DFT results

Calculations on a neutral missing selenium atom (next to 3 Ga) in a sheet of ordered In0.25Ga0.75Se0.75S0.25 (supercell of 48 atoms) with HSE06 (remark: doubtful) yield an EA of 4.3 eV.
Calculations on the (110) surface of ScRuIn (I4mm) (7.1 Å film) with r2SCAN+D3(BJ) yield a surface energy of 1.9 J m-2.